clean (110) surface of tungsten, reaction Hf(OiPr)4 → C12H27HfO4* + H* (by C-H scission; Hf(OiPr)4 = tetraisopropoxohafnium) at a full inhibitor layer of aniline (bound by aniline → C6H6N* + ½ H2; 2.7 per nm²), 1.48 nm² cell; r2SCAN+rVV10; reacting C-H distance at the transition state: 1.45 Å; reacting H-W distance at the transition state: 2.13 Å; reacting C-W distance at the transition state: 2.90 Å